At the GGA-PBEsol level, VMnB (space group Fmmm) shows a mean atomic volume of 9.3 Å3/atom.
At the r²SCAN level, La₂Ag₄MgIn (space group P4/mmm, no. 123) shows a mean atomic volume of 23.5 Å3/atom.